Computed values

DFT-r2SCAN run on monoclinic ZrO2 (P21/c), Cr(Zr), charge +2 (remark: metastable, as the same atoms form a lower defect; the ground state's spin is unsure) finished: avg. Bader charge (2 Zr sites, 3.9 Å from defect center) = 2.66 e, Bader charge on a single Zr atom at 4.2 Å from the defect centre = 2.63 e, Bader charge on a single O atom at 4.2 Å from the defect centre = -1.35 e